| Formula | Symmetry | Case | Theory | BEEF-vdW ensemble spread in ΔE_ads(OH) [eV] | BEEF-vdW ensemble spread in ΔE_ads(OOH) [eV] | σ_BEEF-vdW(ΔE_ads(OH) − ΔE_ads(OOH)) [eV] |
|---|---|---|---|---|---|---|
| Pd-Ag-Au compound Pd2AgAu3 | Amm2, #38 | (100) surface plane, slab: large | the study of adsorption in BEEF-vdW (on RPBE's structures) | 0.24 | 0.39 | 0.16 |